Calculations on RuF5(ad) → RuF4(ad) + F(ad) on RuSi(110) (CsCl prototype, Ru/Si-terminated) with Ru precoverage 16.5 nm⁻² (in-plane cell area 0.97 nm²) with harmonic transition-state theory on optB88-vdW//rev-vdW-DF2 (remark: the same calculation in rev-vdW-DF2 missed its lab check on clean surfaces' barriers; may be too fast, as any rise to the separated fragments isn't counted) yield a log10 of the reaction probability per gas-surface collision at 300 °C of 0.0. Calculations on the reaction Ni(CH2CHCH2)(Cp)* → Ni(CH2CCH2)(Cp)* + H* on Si-terminated NiSi2(111) precovered with 5.2 CH2CHCH2 per nm² (slab cell with a surface area of 1.15 nm²) with harmonic transition-state theory on RPBE//rev-vdW-DF2 (remark: the layer has a lower arrangement that the search missed; the surface itself rearranges; counts from the reactant's rearranged layer; the top may be too high, as its layer is in a higher form than the reactant's; the search may have missed a lower arrangement of the layer; may be too fast, as any rise to the separated fragments isn't counted) yield a log10(s<sub>r</sub>) at 300 °C, with s<sub>r</sub> the reactive sticking coefficient without blocking by the layer of -39.4. With harmonic transition-state theory on r2SCAN+rVV10//rev-vdW-DF2, we obtain for the reaction Ir(EtCp)(cod)* → Ir(EtCp)* + cod* on Ir(211) precovered with 7.7 O per nm² (1.82 nm² cell, cod: 1,5-cyclooctadiene) (remark: the same calculation in rev-vdW-DF2 missed its lab check on clean surfaces' barriers; any barrier to entering the layer is left out; may be too fast, as any rise to the separated fragments isn't counted) a log10(s<sub>r</sub>) at 300 °C, with s<sub>r</sub> the reactive sticking coefficient without blocking by the layer of 0.0. Calculations on the reaction Rh(EtCp)(cod)* → Rh(cod)* + (EtCp)* on Rh(111) precovered with 1.3 (EtCp) per nm² (1.57 nm² cell, cod: 1,5-cyclooctadiene) with harmonic transition-state theory on optB88-vdW//rev-vdW-DF2 (remark: the same calculation in rev-vdW-DF2 missed its lab check on clean surfaces' barriers; the path may rise further; any barrier to entering the layer is left out; only an estimate, as no saddle converged; may be too fast, as any rise to the separated fragments isn't counted) yield a log10(s<sub>r</sub>) at 300 °C, with s<sub>r</sub> the reactive sticking coefficient without blocking by the layer of -0.8. Calculations on (CH<sub>3</sub>)<sub>3</sub>CNH<sub>2</sub>* dissociation to CH<sub>3</sub>C(CH<sub>2</sub>)(CH<sub>3</sub>)NH<sub>2</sub>* + H* on CO/Mo(110) with 10.7 CO species/nm² (slab cell with a surface area of 1.12 nm²) with harmonic transition-state theory on r2SCAN+rVV10//rev-vdW-DF2 (remark: the same calculation in rev-vdW-DF2 missed its lab check on clean surfaces' barriers; any barrier to entering the layer is left out; may be too fast, as any rise to the separated fragments isn't counted) yield a log10(s<sub>r</sub>) at 300 °C, with s<sub>r</sub> the reactive sticking coefficient without blocking by the layer of -4.5. Calculations on the reaction SiH2Cl2* → SiH2Cl* + Cl* on Si-terminated CoSi2(111) precovered with 5.4 Co per nm² (1.12 nm² cell) with harmonic transition-state theory on r2SCAN+rVV10//rev-vdW-DF2 (remark: the same calculation in rev-vdW-DF2 missed its lab check on clean surfaces' barriers; the barrier may be far too high, as the path may not begin at the reactant's lowest pose; may include the slab's own magnetism; the program warned about an electronic state) yield a log10 of the reaction probability per gas-surface collision at 300 °C of -0.1. Calculations on the reaction Al(CH3)2Cl* → Al(CH3)2* + Cl* on Al/Ir-terminated IrAl(110) precovered with 3.9 Al per nm² (1.02 nm² cell) with harmonic transition-state theory on rev-vdW-DF2 (remark: this method missed its lab check on clean surfaces' barriers; may be too fast, as any rise to the separated fragments isn't counted) yield a log10 of the reaction probability per gas-surface collision at 300 °C of 0.0. With harmonic transition-state theory on RPBE//rev-vdW-DF2, we obtain for the reaction SiHCl3* → SiCl3* + H* on Si-terminated PtSi(011) (axes b < a < c) precovered with 5.1 F per nm² (1.58 nm² cell) (remark: may be too fast, as any rise to the separated fragments isn't counted) a log10(s<sub>r</sub>) at 300 °C, with s<sub>r</sub> the reactive sticking coefficient without blocking by the layer of -18.4. Calculations on the reaction Ru(cymene)(chd)* → Ru(chd)* + cymene* on Ru(10-15) precovered with 5.9 NH per nm² (1.69 nm² cell, chd: 1,3-cyclohexadiene, cymene: p-cymene) with harmonic transition-state theory on RPBE//rev-vdW-DF2 (remark: the barrier may be far too high, as the path may not begin at the reactant's lowest pose; the layer rearranges into a higher form than its reference, and a lower one may exist; the search may have missed a lower arrangement of the layer; may be too fast, as any rise to the separated fragments isn't counted) yield a log10(s<sub>r</sub>) at 300 °C, with s<sub>r</sub> the reactive sticking coefficient without blocking by the layer of -29.0. Calculations on the reaction NiCp(NO)* → Ni(cyclo[CCHCHCHCH])(NO)* + H* on Al/Ni-terminated NiAl(110) precovered with 4.3 C2H5 per nm² (slab cell with a surface area of 0.94 nm²) with harmonic transition-state theory on optB88-vdW//rev-vdW-DF2 (remark: the same calculation in rev-vdW-DF2 missed its lab check on clean surfaces' barriers; the barrier may be too high, as the path starts above the reactants' lowest state; the layer rearranges into a higher form than its reference, and a lower one may exist; may be too fast, as any rise to the separated fragments isn't counted) yield a log10(s<sub>r</sub>) at 300 °C, with s<sub>r</sub> the reactive sticking coefficient without blocking by the layer of -6.6. Calculations on the surface reaction SiH<sub>3</sub>N(CH<sub>3</sub>)<sub>2</sub>* → SiH<sub>2</sub>N(CH<sub>3</sub>)<sub>2</sub>* + H* on silicon-terminated tetragonal MoSi<sub>2</sub>(112) precovered with 8.1 CO/nm² (slab cell with a surface area of 1.24 nm²) with harmonic transition-state theory on r2SCAN+rVV10//rev-vdW-DF2 (remark: the same calculation in rev-vdW-DF2 missed its lab check on clean surfaces' barriers; the layer has a lower arrangement that the search missed; the surface itself rearranges; counts from the reactant's rearranged layer; the top may be too high, as its layer is in a higher form than the reactant's; may include a further rebuilding of the surface; only an estimate, as no saddle converged; may be too fast, as any rise to the separated fragments isn't counted) yield a log10(s<sub>r</sub>) at 300 °C, with s<sub>r</sub> the reactive sticking coefficient without blocking by the layer of -10.1. Calculations on the reaction Ru(Me-amd)2(CO)2* → Ru(CH3NC(CH3)NCH2)(Me-amd)(CO)2* + H* on Al-terminated RuAl(100) precovered with 1.9 Me-amd per nm² (1.61 nm² cell, Me-amd: N,N'-dimethylacetamidinate) with harmonic transition-state theory on r2SCAN+rVV10//rev-vdW-DF2 (remark: the same calculation in rev-vdW-DF2 missed its lab check on clean surfaces' barriers; any barrier to entering the layer is left out; may be too fast, as any rise to the separated fragments isn't counted) yield a log10(s<sub>r</sub>) at 300 °C, with s<sub>r</sub> the reactive sticking coefficient without blocking by the layer of -2.4.